Simulation summary

Crystal, Space group, System, Method, Magnetic moment [μB/atom]
gold cobalt oxide AuCoO2, "R-3m, #166", "(11-20) face, 10.0 Å thick", r²SCAN+rVV10, 0.28